r2SCAN meta-GGA predicts that wurtzite GaN with 16.7% Y on the cation sublattice ((0001) thin film, in-plane biaxial strain +2%, one Ga40Y8N48 quasirandom supercell, homogeneous ferroelectric switching along the path through the planar h-BN-like configuration) (remark: not checked against measurements) has a ΔEsw (switching barrier) of 361.8 meV per formula unit and an E_reversed − E_initial (dopants fixed in place) of 0.9 meV per formula unit.
r²SCAN+rVV10 gives wurtzite ZnO with 25% Sr on the cation sublattice (zero stress, single Zn36Sr12O48 SQS, lowest-energy unconstrained switching path found, 48 f.u. reversed) (remark: not checked against measurements) a ΔEsw (switching barrier) of 37.7 meV per formula unit.
DFT (PBEsol) predicts that wurtzite AlN with Mg on 4.17% of the cation sites and Ti on 4.17% of the cation sites (stress-free, one quasi-random Al44Mg2Ti2N48 cell, lowest unconstrained path found for polarization reversal in 48 formula units) (remark: not checked against measurements) has a ΔEsw (switching barrier) of 85.9 meV per formula unit.
HSE06 on r²SCAN+rVV10 geometries predicts that Pca21-phase HfO2 in which Zr fills adjacent cation planes normal to b in turn, on 75% of the cation sites (free of stress, Zr24Hf8O64 per cell, easiest unconstrained route found for 180° polarization switching in 32 formula units) (remark: not checked against measurements) has a ΔEsw (switching barrier) of 49.0 meV per formula unit.
DFT-LDA gives wurtzite ZnO with 4.17% Cd on the cation sublattice (zero stress, single Zn46Cd2O48 SQS, homogeneous polarization switching via the nonpolar h-BN-like phase) (remark: not checked against measurements) a ΔEsw (switching barrier) of 123.3 meV per formula unit, an E_reversed − E_initial (dopants fixed in place) of 0.0 meV per formula unit and a spontaneous polarization Ps (half the switched charge along c) of 87.4 μC/cm2.
HSE06 on r²SCAN+rVV10 geometries gives HfO2:(In,Ta) in the polar Pca2₁ phase, on 6.25% and 6.25% of cation sites respectively (no applied stress, one quasirandom Hf28In2Ta2O64 supercell, single-domain homogeneous reversal by way of the T phase (P4_2/nmc)) (remark: not checked against measurements) a ΔEsw (switching barrier) of 75.5 meV per formula unit.
DFT-LDA gives polar orthorhombic ZrO2 (space group 29) with cation-site Ba at 3.12% and compensating O vacancies on 1.56% of the O sublattice ((001) film under -2% biaxial strain, one quasirandom Zr31BaO63 supercell, lowest of the unconstrained polarization-reversal paths found, 32 f.u. reversed) (remark: not checked against measurements; the path passes a structure below both polar states) a ΔEsw (switching barrier) of 27.5 meV per formula unit.
r2SCAN meta-GGA predicts that wurtzite AlN with Sc on 16.7% of the cation sites (stress-free, one quasi-random Al40Sc8N48 cell, uniform polarization reversal through the layered hexagonal structure) (remark: not checked against measurements) has a ΔEsw (switching barrier) of 158.7 meV per formula unit and an E_reversed − E_initial (dopants fixed in place) of 1.1 meV per formula unit.
DFT-LDA gives polar o-HfO2 with 6.25% of the cations replaced by Sn (σ = 0, Hf30Sn2O64 SQS (one configuration), homogeneous P reversal through Pbcm, O anions traversing the metal planes) (remark: not checked against measurements) a ΔEsw (switching barrier) of 164.2 meV per formula unit, an E_reversed − E_initial (dopants fixed in place) of 0.2 meV per formula unit and a spontaneous polarization Ps (half the switched charge along c) of 68.6 μC/cm2.
HSE06 on r²SCAN+rVV10 geometries predicts that HfO2:(Y,Ta) in the polar Pca2₁ phase, on 6.25% and 6.25% of cation sites respectively (zero stress, single Hf28Y2Ta2O64 SQS, lowest-energy unconstrained switching path found, 32 f.u. reversed) (remark: not checked against measurements) has a ΔEsw (switching barrier) of 66.5 meV per formula unit.
r2SCAN meta-GGA predicts that polar orthorhombic Hf0.5Zr0.5O2 (space group 29) with cation-site Nd at 12.5% and compensating O vacancies on 3.12% of the O sublattice (σ = 0, Hf14Zr14Nd4O62 SQS (one configuration), homogeneous P reversal through Pbcm, O anions traversing the metal planes) (remark: not checked against measurements) has a ΔEsw (switching barrier) of 167.6 meV per formula unit, an E_reversed − E_initial (dopants fixed in place) of 29.1 meV per formula unit and a spontaneous polarization Ps (half the switched charge along c) of 69.3 μC/cm2.
DFT-LDA predicts that zinc- and silicon-codoped wurtzite AlN, with 4.17% and 4.17% of cation sites occupied, respectively (zero stress, single Al44Zn2Si2N48 SQS, lowest-energy unconstrained switching path found, 48 f.u. reversed) (remark: not checked against measurements) has a ΔEsw (switching barrier) of 93.6 meV per formula unit.
r²SCAN+rVV10 gives wurtzite ZnO with Mg on 25% of the cation sites, with the dopants confined to every second basal plane (stress-free, Zn36Mg12O48 cell, lowest unconstrained path found for polarization reversal in 48 formula units) (remark: not checked against measurements) a ΔEsw (switching barrier) of 60.9 meV per formula unit.
r2SCAN meta-GGA predicts that polar orthorhombic Hf0.5Zr0.5O2 (space group 29) with cation-site Bi at 18.8% and compensating O vacancies on 4.69% of the O sublattice (zero stress, single Hf13Zr13Bi6O61 SQS, lowest-energy unconstrained switching path found, 32 f.u. reversed) (remark: not checked against measurements) has a ΔEsw (switching barrier) of 42.7 meV per formula unit.
DFT (PBEsol) predicts that polar o-ZrO2 with 6.25% of the cations replaced by Ce (film orientation (001), biaxial strain -1%, one Zr30Ce2O64 SQS, switching path: uniform, via tetragonal) (remark: not checked against measurements) has a ΔEsw (switching barrier) of 31.7 meV per formula unit, an E_reversed − E_initial (dopants fixed in place) of 2.5 meV per formula unit and a spontaneous polarization Ps (half the switched charge along c) of 54.4 μC/cm2.
HSE06 on r²SCAN+rVV10 geometries gives polar orthorhombic HfO2 (space group 29) with cation-site Mg at 3.12% and compensating O vacancies on 1.56% of the O sublattice ((111) film, -1% biaxial strain, Hf31MgO63 SQS cell, homogeneous polarization switching via Pbcm with O crossing the cation planes) (remark: not checked against measurements) a ΔEsw (switching barrier) of 180.2 meV per formula unit.
HSE06 on r²SCAN+rVV10 geometries gives wurtzite ZnO with Li on 4.17% of the cation sites and In on 4.17% of the cation sites (stress-free, one quasi-random Zn44Li2In2O48 cell, uniform polarization reversal through the layered hexagonal structure) (remark: not checked against measurements) a ΔEsw (switching barrier) of 110.3 meV per formula unit.
r²SCAN+rVV10 gives polar orthorhombic (Pca21) HfO2 with Ce on 12.5% of the cation sites (stress-free, one quasi-random Hf28Ce4O64 cell, lowest unconstrained path found for polarization reversal in 32 formula units) (remark: not checked against measurements; its saddle is one of uniform reversal) a ΔEsw (switching barrier) of 57.8 meV per formula unit.
HSE06 on r²SCAN+rVV10 geometries gives O-substituted wurtzite AlN (anion-site fraction 12.5%) with compensating cation vacancies (cation-site fraction 4.17%) (Al46N42O6 cell at zero stress, uniform ferroelectric switching through the h-BN-like structure) (remark: not checked against measurements) a ΔEsw (switching barrier) of 190.4 meV per formula unit.
DFT (PBEsol) predicts that polar orthorhombic (Pca21) HfO2 with Mn on 6.25% of the cation sites and compensating vacancies on 3.12% of the O sites (stress-free, one quasi-random Hf30Mn2O62 cell, uniform polarization reversal through the tetragonal structure) (remark: not checked against measurements) has a ΔEsw (switching barrier) of 56.4 meV per formula unit, an E_reversed − E_initial (dopants fixed in place) of 21.0 meV per formula unit and a spontaneous polarization Ps (half the switched charge along c) of 46.8 μC/cm2.
r²SCAN+rVV10 gives zinc- and silicon-codoped wurtzite AlN, with 8.33% and 8.33% of cation sites occupied, respectively ((0001) thin film, in-plane biaxial strain 0%, one Al40Zn4Si4N48 quasirandom supercell, homogeneous ferroelectric switching along the path through the planar h-BN-like configuration) (remark: not checked against measurements) a ΔEsw (switching barrier) of 456.0 meV per formula unit, an E_reversed − E_initial (dopants fixed in place) of 0.7 meV per formula unit and a spontaneous polarization Ps (half the switched charge along c) of 136.5 μC/cm2.
DFT (PBEsol) predicts that wurtzite AlN with La on 8.33% of the cation sites, with the dopants filling whole columns along c (stress-free, Al44La4N48 cell, lowest unconstrained path found for polarization reversal in 48 formula units) (remark: not checked against measurements) has a ΔEsw (switching barrier) of 75.2 meV per formula unit.
r²SCAN+rVV10 predicts that polar orthorhombic (Pca21) HfO2 with Ti on 6.25% of the cation sites ((111) film at +1% biaxial strain, one quasi-random Hf30Ti2O64 cell, uniform polarization reversal through the tetragonal structure) (remark: not checked against measurements; the tetragonal structure is distorted) has a ΔEsw (switching barrier) of 75.8 meV per formula unit, an E_reversed − E_initial (dopants fixed in place) of 3.9 meV per formula unit, a spontaneous polarization Ps (half the switched charge along c) of 50.9 μC/cm2 and a spontaneous polarization along the film normal of 29.4 μC/cm2.
r²SCAN+rVV10 gives the ferroelectric orthorhombic phase of HfO2 with 25% Zr on cation sites, the dopants filling neighbouring cation layers perpendicular to [100] one after another (zero stress, Hf24Zr8O64 supercell, homogeneous switching via Pbcm with O atoms crossing the cation planes) (remark: not checked against measurements) a ΔEsw (switching barrier) of 157.7 meV per formula unit, an E_reversed − E_initial (dopants fixed in place) of 0.0 meV per formula unit and a spontaneous polarization Ps (half the switched charge along c) of 67.7 μC/cm2.